Calculated properties

rhombohedral germanium telluride, (11-20) slab, t<sub>film</sub> = 8.4 Å; GGA-PBE; electron affinity 4.07 eV; vs measured: GeTe (R3m): electron affinity 4.2 eV (2e+20 carriers per cm³, from Al-Al2O3-GeTe junction, tunnelling)
cesium triiodide (CsI<sub>3</sub>) in No. 62, (010) slab, t<sub>film</sub> = 10.2 Å; GGA-PBEsol; electron affinity 3.81 eV
Fe<sub>2</sub>AlO<sub>4</sub> spinel; rSCAN (remark: doubtful: it includes the strain energy of another functional's geometry); E<sub>f</sub> -2.20 eV/atom
Zr2Pt2SiGe3 in Pmm2; DFT-LDA; E<sub>f</sub> -0.67 eV/atom
CaHgSb in No. 189, (10-10) slab, t<sub>film</sub> = 20.7 Å; PBE+D3; work function 3.24 eV
Be<sub>2</sub>Zn<sub>4</sub>S<sub>3</sub>Se<sub>3</sub> in No. 1, chlorine at the sulfur position (site 1 of 3), 1-in-9 replacement; PBE+D3(BJ); calculated widest band gap in the vicinity of the Fermi level 1.929 eV; calculated HOMO-LUMO energy gap ΔE<sub>HL</sub> 0.000 eV
orthorhombic nickel monosilicide in No. 62; AM05; density of states within about 0.2 eV of the Fermi energy 0.257 states/eV per atom
MnRuP<sub>2</sub> in No. 31; MACE-MPA-0 (machine-learned potential) (remark: without LO-TO splitting); highest phonon wavenumber at q = 0 (without LO–TO splitting) 379 cm⁻¹